First-principles data

Calculations on zirconium disilicide on a zinc sulfide (110) substrate with r2SCAN meta-GGA yield an interfacial energy γ of 0.151 J/m². With r2SCAN meta-GGA, we obtain for W on In2AsP(001) an interfacial energy γ of 1.43 J/m². With r2SCAN meta-GGA, we obtain for tin on an AlGaAs2 (110) substrate an interfacial energy γ of 0.586 J/m². With r2SCAN meta-GGA, we obtain for erbium on a SiGe (001) substrate an interfacial energy γ of -3.00 J/m².